crystal & symmetry & system & functional & calculated bandgap energy [eV] \\
\hline
LiAgF$_{4}$ & P2$_{1}$/c & (001)-oriented surface, 8.1 Å film & DFT-PBEsol & 1.15 \\